DFT results

| Crystal | Symmetry | Case | experimental value | Functional | Theoretical smallest direct gap [eV] |
|---|---|---|---|---|---|
| HfTiMo2O10 | P-1 | - | - | HSE | 3.919 |
| α-quartz germanium(IV) oxide | - | ε = -3% along [0001], all other strain components zero | unstrained GeO2 (hexagonal, quartz type, P3121): band gap = 6.6 eV | DD-r2SCANH | 7.548 |
| Zr4PdPtNi2Si4 | #6 | - | - | r²SCAN | 0.886 |
| lutetium sesquioxide (Lu2O3) | #63 | - | Lu2O3 (cubic, Ia-3): band gap = 5.8 eV | HSE | 4.386 |
| ordered Cd0.5Hg0.25Zn0.25S | #6 | - | - | HSE06@PBE | 1.718 |
| MgGaAlSe3Te | P1 | - | - | LDA | 1.849 |
| Sr2Sc2Se5 | Ima2 | - | - | r²SCAN | 1.656 |
| ordered Mg0.5Cd0.5SnO3 | #146 | - | - | DD-RSH-CAM | 4.786 |
| SrYF5 | #123 | - | - | LDA | 6.277 |
| SbB4N5 | I-4 | on the lattice of AlB4N5 | - | GFN1-xTB (tight binding) | 3.706 |
| YGa3N4 | #25 | - | - | HSE | 2.848 |
| Si2H2Cl4 | #14 | [001] axis strained uniaxially by +1% | - | RS-DDH | 7.472 |
| YScRh2Te2 | #115 | - | - | GW (G0W0@HSE06) | 0.778 |
| Ag2ScGaS4 | #121 | - | - | HSE | 2.536 |
| tin(IV) oxide (SnO2) | #227 | - | SnO2 (rutile, P42/mnm): band gap = 3.5 eV | GW (G0W0@HSE06) | 4.571 |
| LaTlS2 | R-3m | on the lattice of LaTlSe2 | - | HSE06@PBE | 3.154 |